## NbTi2Si3C6 (space group P3m1), neutral antisite Nb on the Si sublattice (site 1 of 3), 48-site supercell
HSE12s results
DOS within ~0.4 eV of EF: 0.243 states/eV per atom

## 4H-silicon carbide, Ag-for-Si substitution (site 1 of 2), 1/16 substitution
TPSS results
remark: doubtful
total magnetic moment per cell: 1.062 μB